(V_S + 2F) defect near the interface of amorphous HfO2 with a WS2 monolayer, within 1L WS2, 1.5 Å away from interface no. 1 / HSE06+D3(BJ) (remark: one site in one model; a metastable level; includes a wider rearrangement of the stack; involves a charge at which the stack's own anions bond to each other; this method missed its lab check) / Et − EV (+2/+1, ML WS2): 0.69 eV